Q: What does r²SCAN give for the recoil ejection of F from the surface of clean Al(100) surface after addition of 25.1 F/nm² (kick along the outward normal to the F atom, which has 2 F-Al bonds to the surface and is outermost, 1.27 nm² cell at 0 K)?
A: The mean length of its F-Al bonds to the surface (before the kick) is 1.83 Å, the Bader charge of the kicked F (before the kick) is -0.85 e and the mean Bader charge of the Al bonded to it (before the kick) is 2.57 e.